| formula | symmetry | case | method | average DOS within approximately ±0.4 eV of the Fermi level [states/eV per atom] |
|---|---|---|---|---|
| Sc5Si6 | P2/m | Hf substituting for Sc (site 2 of 3), 1 in 20 | HISS | 0.308 |
| Sr2Pt4Si3 | C2 | neutral Si-on-Pt antisite (3-fold site), 36-atom cell | PBEsol | 0.493 |